Computed values

DFT (LDA) gives orthorhombic Ga₅Al₃Sb₄As₄ (Amm2) (remark: doubtful: it includes the strain energy of another functional's geometry) a heat of formation of -0.22 eV/atom. HISS predicts that monoclinic SrNbP₂O₈ (C2/m) (remark: doubtful: a missing or small moment may come from starting with too little spin, or none) has a calculated E_gap of 0.00 eV. MACE-MPA-0 (machine-learned potential) gives orthorhombic Y₂AgSi (Amm2) (remark: without LO-TO splitting) a highest-frequency Γ mode without LO–TO splitting of 213 cm-1. DFT-PBEsol predicts that tetragonal TlInCd₂F₄Cl₂ (I4mm) (4 GPa) (remark: without LO-TO splitting) has a highest-frequency Γ mode without LO–TO splitting of 452 cm-1. DFT-PBEsol predicts that orthorhombic GaO (Imm2) (+1% [010] uniaxial strain) has a strain energy of 0.435 meV atom⁻¹ and a uniaxial stress σ (positive in tension) of 0.914 GPa. PBEsol on HSE06 bands + SOC predicts that B2NP (P-4m2) (+1.5% biaxial strain in the (110) plane) (remark: doubtful: the k-mesh, or the interpolation on it, may be too coarse) has a spherically averaged electron mobility μ_n (300 K) of 226.0 cm2/V·s, an average electron mobility in the strained plane at 300 K of 306.1 cm2/V·s, a μ_n (300 K, normal to strain plane) of 65.78 cm2/V·s, an orientation-averaged mobility of holes at 300 K of 305.6 cm2/V·s, an average hole drift mobility in the plane of strain at 300 K of 326.1 cm2/V·s and a mobility of holes along the normal to the strained plane at T = 300 K of 264.8 cm2/V·s. SevenNet-l3i5+D3(BJ) (machine-learned potential) predicts that orthorhombic Zn₃Se₂Te (Imm2) (remark: without LO-TO splitting) has a highest-frequency Γ mode without LO–TO splitting of 217 cm-1. MS-PBEl predicts that Rh2ZnMg (P4/mmm) has a density of states within about 0.2 eV of the Fermi energy of 0.593 states/eV per atom and an average band velocity magnitude at E_F of 5.448 10⁵ m/s.